Simulation summary

Pt7InB2 (C222) | DFT (r2SCAN) | stiffness coefficient c11: 312 GPa | stiffness coefficient c12: 174 GPa | stiffness coefficient c13: 229 GPa | stiffness coefficient c22: 316 GPa | stiffness coefficient c23: 174 GPa | stiffness coefficient c33: 314 GPa
CuNi2(PO4)2 (P21/c, #14) | r2SCAN+U | stiffness coefficient c44: 44.6 GPa | stiffness coefficient c55: 41.9 GPa | stiffness coefficient c66: 71.8 GPa | stiffness coefficient c15: 7.0 GPa | stiffness coefficient c25: 1.8 GPa | stiffness coefficient c35: 1.6 GPa
V15Al (Pm-3m, #221) | DFT (r2SCAN) | stiffness coefficient c11: 258 GPa | stiffness coefficient c12: 104 GPa | stiffness coefficient c44: 40.2 GPa
Fe2IrPd2Pt2 (C2/m, #12) | DFT (r2SCAN) | stiffness coefficient c44: 113 GPa | stiffness coefficient c55: 69.7 GPa | stiffness coefficient c66: 119 GPa | stiffness coefficient c15: -21.6 GPa | stiffness coefficient c25: 13.6 GPa | stiffness coefficient c35: 26.4 GPa
Tl2PuO2Cl4 (C2/m, #12) | r2SCAN+rVV10 | stiffness coefficient c11: 32.5 GPa | stiffness coefficient c12: 17.6 GPa | stiffness coefficient c13: 13.9 GPa | stiffness coefficient c22: 42.5 GPa | stiffness coefficient c23: 21.0 GPa | stiffness coefficient c33: 35.9 GPa
TiNbO4 (P21/c) | r2SCAN+U | stiffness coefficient c44: 138 GPa | stiffness coefficient c55: 81.2 GPa | stiffness coefficient c66: 181 GPa | stiffness coefficient c15: 10.9 GPa | stiffness coefficient c25: -27.3 GPa | stiffness coefficient c35: -6.2 GPa
Ca4CrN4 (P-1, #2) | DFT (r2SCAN) | stiffness coefficient c24: 12.9 GPa | stiffness coefficient c25: 17.7 GPa | stiffness coefficient c26: 2.6 GPa | stiffness coefficient c34: -10.1 GPa | stiffness coefficient c35: -8.6 GPa | stiffness coefficient c36: -2.9 GPa
ZrAl5 (Cmmm) | DFT (r2SCAN) (remark: elastically unstable) | stiffness coefficient c44: 23.6 GPa | stiffness coefficient c55: 76.2 GPa | stiffness coefficient c66: -8.5 GPa
FeIr4 (I4/m, #87) | DFT (r2SCAN) | stiffness coefficient c16: -43.9 GPa
Sc3SiSe (P21/m, #11) | DFT (r2SCAN) | stiffness coefficient c44: 48.6 GPa | stiffness coefficient c55: 22.8 GPa | stiffness coefficient c66: 67.1 GPa | stiffness coefficient c15: -7.1 GPa | stiffness coefficient c25: 1.4 GPa | stiffness coefficient c35: -1.2 GPa
CH5ClNO3PZn (P21/c, #14) | r2SCAN+rVV10 | stiffness coefficient c44: 11.1 GPa | stiffness coefficient c55: 27.5 GPa | stiffness coefficient c66: 10.7 GPa | stiffness coefficient c15: 2.3 GPa | stiffness coefficient c25: 0.5 GPa | stiffness coefficient c35: 1.8 GPa
ZnInMoO4 (Imma, #74) | r2SCAN+U | stiffness coefficient c44: 61.1 GPa | stiffness coefficient c55: 66.2 GPa | stiffness coefficient c66: 50.3 GPa
Mg3AgZn8 (R3m) | DFT (r2SCAN) | stiffness coefficient c11: 148 GPa | stiffness coefficient c12: 54.5 GPa | stiffness coefficient c13: 41.7 GPa | stiffness coefficient c33: 159 GPa | stiffness coefficient c44: 40.0 GPa | stiffness coefficient c14: -12.5 GPa
CuMg2AlSe4 (I-42m, #121) | DFT (r2SCAN) | stiffness coefficient c11: 75.1 GPa | stiffness coefficient c12: 48.9 GPa | stiffness coefficient c13: 49.5 GPa | stiffness coefficient c33: 79.9 GPa | stiffness coefficient c44: 29.1 GPa | stiffness coefficient c66: 33.2 GPa
MgCu2 (Fd-3m) | DFT (r2SCAN) | stiffness coefficient c11: 130 GPa | stiffness coefficient c12: 91.3 GPa | stiffness coefficient c44: 46.7 GPa [lab value: C11 123 GPa, C12 71.7 GPa, C44 42.3 GPa]
Zr3Ni4Bi2Sb2 (I-42m) | DFT (r2SCAN) | stiffness coefficient c11: 208 GPa | stiffness coefficient c12: 65.1 GPa | stiffness coefficient c13: 61.6 GPa | stiffness coefficient c33: 198 GPa | stiffness coefficient c44: 56.1 GPa | stiffness coefficient c66: 63.1 GPa